First-principles data

Q: What does PET-OMAD-S+D3(BJ) (machine-learned potential) give for demicheleite-(Br) (BiSBr) [Pnma] (+2.4% uniaxial strain along [001], other dimensions held)?
A: The strain energy is 1.792 meV atom⁻¹ and the uniaxial tensile stress (negative in compression) is 0.899 GPa.